Calculated properties

Compound	Space group	Case	Theory	Remark	Result
monoclinic Y₆Ge₂BiTe₃	C2/m, #12	-	r2SCAN+SOC	-	density of states within about 0.4 eV of the Fermi level 0.235 states/eV per atom
BaZnGa	P63/mmc	-	r²SCAN	-	density of states within about 0.4 eV of the Fermi level 0.777 states/eV per atom
La2Pt4Ga3Al	P-4m2	-	HSE06	-	density of states within about 0.4 eV of the Fermi level 0.567 states/eV per atom
orthorhombic RhZrAs	Pnma, #62	copper incorporated on the rhodium sublattice, doped with 12.5% copper	r²SCAN	-	density of states within about 0.4 eV of the Fermi level 0.378 states/eV per atom
rhombohedral In₄MnMgSe₈	R3m, #160	-	BLYP	not the ground state	density of states within about 0.4 eV of the Fermi level 0.141 states/eV per atom; spin polarisation near the Fermi level 69.12 %; largest spin moment on one atom 4.198 μB
rhombohedral Ni₃Mg₂B	R3̄m, #166	neutral magnesium vacancy, 24-atom host supercell	HISS	-	density of states within about 0.4 eV of the Fermi level 0.294 states/eV per atom
monoclinic Ga₈Ag₃Y₃	C2/m, #12	zirconium incorporated on the yttrium sublattice (17-fold site), 1 out of 6	HSE06	-	density of states within about 0.4 eV of the Fermi level 0.265 states/eV per atom
tetragonal AlGa₆La	P4/mmm, #123	neutral aluminum vacancy, 32-atom host supercell	r²SCAN	-	density of states within about 0.4 eV of the Fermi level 0.341 states/eV per atom
tetragonal GaZr₄Sb	P4/mcc, #124	neutral antimony vacancy, 24-atom host supercell	r²SCAN	-	density of states within about 0.4 eV of the Fermi level 0.769 states/eV per atom
tetragonal cupric oxide	P4₂/mmc, #131	palladium incorporated on the copper sublattice, 1 out of 16	r²SCAN	doubtful: a missing or small moment may come from starting with too little spin, or none	density of states within about 0.4 eV of the Fermi level 0.552 states/eV per atom
Ge15C	P1	-	SOGGA11	-	density of states within about 0.4 eV of the Fermi level 0.096 states/eV per atom
hexagonal calcium iridate	P6₃22, #182	chromium incorporated on the iridium sublattice, 1 out of 6	GGA-PBEsol	-	density of states within about 0.4 eV of the Fermi level 0.415 states/eV per atom; spin polarisation near the Fermi level -22.35 %; net spin moment of the cell 0.385 μB; largest spin moment on one atom 1.288 μB